Computed values

At the HSE06 hybrid DFT level, a neutral O interstitial (O<sub>i</sub>) in NiSO<sub>4</sub> (nickel sulphate) (Cmcm) (48-atom cell, from the pure elements) (remark: not the ground state) shows a formation energy of 2.56 eV.
According to SCAN+rVV10, a neutral Sc antisite on the Rh site (Sc<sub>Rh</sub>) (14-fold site) in Ga<sub>3</sub>Rh<sub>4</sub>Sc (R-3m) (32-atom cell, from the pure elements) (remark: doubtful: it includes the strain energy of another functional's geometry) has a formation energy of 0.53 eV.
At the r²SCAN+rVV10 level, a neutral Al-on-W antisite in Al2MnWO8 (Cmmm) (48-atom cell, from the pure elements) shows a formation energy of 3.18 eV.
According to SCAN+rVV10, a neutral Au-on-Ag antisite in Au3Ag (Pmm2) (32-atom cell, Ag-rich) (remark: doubtful: it includes the strain energy of another functional's geometry) has a formation energy of 0.22 eV.
According to MACE-MPA-0 (machine-learned potential), the neutral Zn vacancy (V<sub>Zn</sub>) (site 2 of 2) in Zn<sub>2</sub>ScSbO<sub>6</sub> (R3) (40-atom cell, from the pure elements) has a formation energy of 4.27 eV.
According to HSE06 hybrid DFT, a neutral Fe vacancy in FeSeS (P21/c) (24-atom cell, from the pure elements) has a formation energy of 3.21 eV.
According to DFT (PBEsol), neutral H in an interstitial position (H<sub>i</sub>) in Cd<sub>6</sub>S<sub>5</sub>Se (P2/m) (48-atom cell, from the pure elements) has a formation energy of 0.37 eV.
At the HSE06+D3(BJ) level, neutral O in an interstitial position (O<sub>i</sub>) in Sn<sub>3</sub>TaSSe<sub>7</sub> (Pm) (24-atom cell, from the pure elements) (remark: doubtful: it includes the strain energy of another functional's geometry) shows a formation energy of -1.24 eV.
According to HSE06 hybrid DFT, neutral Li in an interstitial position (Li<sub>i</sub>) in SnCd<sub>3</sub>Pb<sub>4</sub>Se<sub>8</sub> (Pm) (32-atom cell, from the pure elements) (remark: doubtful: it includes the strain energy of another functional's geometry) has a formation energy of -0.29 eV.
At the DFT (PBEsol) level, the neutral Nb vacancy (V<sub>Nb</sub>) in Nb<sub>2</sub>Ta<sub>4</sub>HfC<sub>7</sub> (P-1) (28-atom cell, from the pure elements) shows a formation energy of 5.01 eV.
According to r2SCAN meta-GGA, the neutral S vacancy (V<sub>S</sub>) (site 1 of 2) in Y<sub>8</sub>CP<sub>3</sub>S<sub>4</sub> (R-3m) (32-atom cell, from the pure elements) has a formation energy of 4.96 eV.
According to HSE06 hybrid DFT, the neutral Cu vacancy (V<sub>Cu</sub>) in CuNaClI (P3m1) (36-atom cell, from the pure elements) (remark: doubtful: it includes the strain energy of another functional's geometry) has a formation energy of 1.03 eV.
According to rMS-RPBEl, a neutral Be vacancy in MgBe2P2 (P-3m1) (45-atom cell, from the pure elements) has a formation energy of 2.15 eV.
At the DFT (PBEsol) level, a neutral Ba vacancy (16-fold site) in Ba3Au2In7 (C2/m) (36-atom cell, from the pure elements) shows a formation energy of 2.18 eV.
According to r2SCAN meta-GGA, a neutral As vacancy in Al4PAsSb2 (Amm2) (48-atom cell, from the pure elements) (remark: doubtful) has a formation energy of 4.12 eV.
According to HSE06 hybrid DFT, a neutral Ag interstitial in ZrAgAl (P31m) (27-atom cell, from the pure elements) (remark: doubtful: it includes the strain energy of another functional's geometry) has a formation energy of 2.26 eV.
At the DFT (PBEsol) level, the neutral O vacancy (V<sub>O</sub>) (site 2 of 8) in SiO<sub>2</sub> (silicon dioxide) (P1) (24-atom cell, O-rich) shows a formation energy of 5.59 eV.
According to TM, the neutral Ge vacancy (V<sub>Ge</sub>) in Ti<sub>3</sub>Zr<sub>3</sub>Ge<sub>2</sub>Si (P31m) (27-atom cell, from the pure elements) (remark: doubtful: it includes the strain energy of another functional's geometry) has a formation energy of 4.57 eV.
According to DFT (PBEsol), a neutral Si-on-Sn antisite (site 2 of 3) in Sn3Ge2Si3 (Pmm2) (32-atom cell, from the pure elements) has a formation energy of -0.04 eV.
At the r2SCAN meta-GGA level, the neutral Zr vacancy (V<sub>Zr</sub>) (13-fold site) in RhZr<sub>6</sub>Sb<sub>2</sub> (P31m) (27-atom cell, from the pure elements) shows a formation energy of 2.90 eV.
According to HSE06 hybrid DFT, the neutral Cd vacancy (V<sub>Cd</sub>) (site 1 of 4) in Zn<sub>3</sub>Cd<sub>4</sub>SeTe<sub>6</sub> (R3m) (42-atom cell, from the pure elements) (remark: doubtful: it includes the strain energy of another functional's geometry) has a formation energy of 3.17 eV.
At the SCAN level, a neutral Zr-on-Al antisite in ZrRuAl (P31m) (27-atom cell, from the pure elements) (remark: doubtful: it includes the strain energy of another functional's geometry) shows a formation energy of 1.12 eV.
According to DFT-LDA, a neutral Ca antisite on the La site (Ca<sub>La</sub>) (site 1 of 2) in La<sub>3</sub>CaTe<sub>4</sub> (Cmmm) (32-atom cell, from the pure elements) has a formation energy of -0.20 eV.
At the LAK level, a neutral As interstitial in FeZrAs2 (P4/nmm) (32-atom cell, from the pure elements) (remark: doubtful: it includes the strain energy of another functional's geometry) shows a formation energy of 5.71 eV.